First-principles data

Crystal; Symmetry; Case; Functional; Remark; Axial hyperfine parameter b of ⁹¹Zr (defined by A∥ = a + 2b) [MHz]
m-ZrO2; -; interstitial hydrogen neighboring a vacancy on the oxygen sublattice (H_{i}–V_{O}), charge -2, spin 1/2, on the O site with 4 Zr at a mean 2.21 Å, about C1 symmetry, nucleus: Zr with 6 O at 2.08 to 2.27 Å, 3.44 Å from the atom with the most spin; r2SCAN on HSE06 geometries; "hardly checked against measurements for such a metal; the orbital term is left out, and may be large; the isotropic part lacks core polarization; in a test radical the isotropic part was over 25% off the all-electron value"; -6.06
HfZrO4; Pc; Cu on Hf's site, polar orthorhombic phase, Hf and Zr in alternate (001) planes, charge -2, spin 1/2, about C1 symmetry, nucleus: Zr with 7 O at 2.02 to 2.37 Å, 3.62 Å from the atom with the most spin; PBEsol on HSE06 geometries; "hardly checked against measurements for such a metal; the isotropic part lacks core polarization"; -0.46